rev-vdW-DF2//r²SCAN+rVV10 gives isopropoxodimethylaluminium adsorbed on clean (110) facet of W (supercell area of 1.13 nm²) (remark: this method missed its lab check on desorption) a molecular ΔE_ads (negative for binding) of -2.58 eV.

rev-vdW-DF2//r²SCAN+rVV10 gives Ge2H6 adsorbed on dehydrated amorphous SiO2 with 1.4 free OH groups per nm² and strained, exposed Si atoms (supercell area of 1.45 nm²) (remark: not checked against measurements; one patch of a glass that a learned potential made; the slab has a lower form) a molecular ΔE_ads (negative for binding) of -0.47 eV.

r²SCAN+rVV10 gives H2O adsorbed on a full inhibitor layer of 3-hexyne (bound by hexyne → C6H9* + ½ H2; 2.8 per nm²) on bare TiN(100) (1.78 nm² cell) (remark: this method missed its lab check on layers' densities and losses) a molecular ΔE_ads (negative for binding) of -1.18 eV.

rev-vdW-DF2//r²SCAN+rVV10 gives H2O adsorbed on a full inhibitor layer of acetylacetone (enol) (bound by Hacac + NH2* → C5H7O2* + NH3; 3.4 per nm²) on amorphous Si3N4 with 4.3 NH2 and 4.3 NH per nm² (1.16 nm² cell) (remark: r2SCAN+rVV10 missed its lab check on layers' densities and losses; one patch of a glass that a learned potential made; the slab has a lower form) a molecular ΔE_ads (negative for binding) of -0.35 eV.

r²SCAN+rVV10 gives bis(ethylcyclopentadienyl)ruthenium adsorbed on a full inhibitor layer of acetic acid (bound by AcOH + OH* → C2H3O2* + H2O; 6.7 per nm²), less one molecule per cell, on amorphous HfO2 surface with an OH density of 6.7 nm⁻² (supercell area of 1.19 nm²) (remark: not checked against measurements; one patch of a glass that a learned potential made) a molecular ΔE_ads (negative for binding) of -0.68 eV.

HSE06-D3(BJ)//r²SCAN+rVV10 predicts that isopropoxodimethylaluminium adsorbed on a full inhibitor layer of acetylacetone (enol) (bound by Hacac + OH* → C5H7O2* + H2O; 3.6 per nm²), less one molecule per cell, on amorphous Al2O3 surface with an OH density of 7.2 nm⁻² (supercell area of 1.11 nm²) (remark: not checked against measurements; a better pose may have been missed; one patch of a glass that a learned potential made; the slab has a lower form) has a molecular ΔE_ads (negative for binding) of -1.34 eV.

RPBE//r²SCAN+rVV10 gives HfI4 adsorbed on bare Ru(0001) (1.01 nm² cell) (remark: not checked against measurements) a molecular ΔE_ads (negative for binding) of -2.22 eV.

ωB97M-V//r²SCAN+rVV10 predicts that HfCl4 adsorbed on a full inhibitor layer of acetylacetone (enol) (bound by Hacac + OH* → C5H7O2* + H2O; 3.1 per nm²) on amorphous Ta2O5 surface with an OH density of 4.7 nm⁻² (supercell area of 1.27 nm²) (remark: not checked against measurements; one patch of a glass that a learned potential made; the slab has a lower form) has a molecular ΔE_ads (negative for binding) of -2.01 eV.